Calculated properties

Q: What does r2SCAN on r2SCAN+rVV10 geometries give for the reaction Si-C + NH3 → Si-NH2 + H-C of one molecule with one Si-C bond in bridged organosilica glass (SiCOH) with 25% CH2 and 75% O bridges (simulated as Si32C16O48H32) (at one 1.85 Å bond picked as typical, with the attacked Si bonded to 2 O and 2 C, and the leaving C to 2 H and 2 Si at angles of 110°, 110° and 111° to the bond) (remark: the same calculation in r2SCAN+rVV10 missed its lab check on reaction energies; the glass is a bond-switching model)?
A: The reaction energy (from the free gas and the empty glass, negative if favourable) is 0.36 eV.

Q: What does RPBE on r2SCAN+rVV10 geometries give for one Nb atom on defect-free freestanding single-layer 1T-PtSe2 (remark: the same calculation in r2SCAN+rVV10 missed its lab check)?
A: The binding energy (at its deepest site, against the free atom, positive if bound) is 5.50 eV.

Q: What does r²SCAN give for silicon diffusion by exchange with a vacancy in orthorhombic MoN (Pnma) (on Mo's site, paired with a vacancy of Mo, axes b < c < a) (remark: this method missed its lab check; the perfect host can distort, which makes this less sure; a structure wasn't relaxed in its final electronic state; may not be converged with the cell's size)?
A: The activation energy of diffusion at a fixed vacancy concentration is 2.00 eV.

Q: What does HSE06+rVV10 on r2SCAN+rVV10 geometries give for Fe adatom on a free-standing GaS monolayer containing a single top-layer S vacancy (remark: not checked against measurements; a trap on the path costs more to leave; from below, a trap on the path costs more to leave; leaving the opening costs more)?
A: The barrier to pass through the sheet from where it lands (from above) is 1.69 eV and the barrier to pass through the sheet from where it lands (from below) is 0.82 eV.

Task: estimate the optB88-vdW//rev-vdW-DF2 result for the dissociation of adsorbed AlH2 into adsorbed AlH and H on W(110) (remark: the same calculation in rev-vdW-DF2 missed its lab check).
Answer: activation barrier from the adsorbed reactant 0.11 eV

Task: estimate the ωB97M-V/C-PCM//B3LYP-D4 result for the splitting of Si(GeH3)(SiH3)(OH)-SiH3 (a cluster standing in for SiGe) at its Si-Si bond by HF in water (3 further explicit waters, etchant at 1 mol/L, associative path) (remark: this method missed its lab check).
Answer: Gibbs energy of the reactant complex relative to the separated reactants (25 °C) 22.3 kJ/mol, Gibbs energy of the first transition state relative to the separated reactants (Si-F forms and 2 H transfers, 25 °C) 64.8 kJ/mol, Gibbs energy of the intermediate relative to the separated reactants (adduct, 25 °C) 58.0 kJ/mol, Gibbs energy of the second transition state relative to the separated reactants (Si-Si breaks and 2 H transfers, 25 °C) 105.1 kJ/mol and Gibbs energy of the product complex relative to the separated reactants (25 °C) -84.4 kJ/mol

Q: What does LDA give for Ga-substituted wurtzite Al0.67Sc0.33N (16.7% cation-site substitution) ((0001) film at 0% biaxial strain, one quasi-random Al24Sc16Ga8N48 cell, uniform polarization reversal through the layered hexagonal structure) (remark: not checked against measurements)?
A: The switching barrier is 226.5 meV per formula unit and the energy of the reversed state relative to the start, with the dopants left in place is 2.1 meV per formula unit.

Task: estimate the RPBE//rev-vdW-DF2 result for the reaction CH3CH2CH2CH2* → CH3CH2CHCH2* + H* on Rh(211).
Answer: activation barrier from the adsorbed reactant 0.20 eV